compound & symmetry & case & functional & remark & substitution energy E_sub [eV] \\
\hline
MgPb3Sn2S6 & P3m1 & P substituting for S (site 6 of 6), 1 in 18 & HSE06 & doubtful: the cells may differ in a second way, such as a distortion that only some of them made, so their differences needn't come from the stated change & 2.00 \\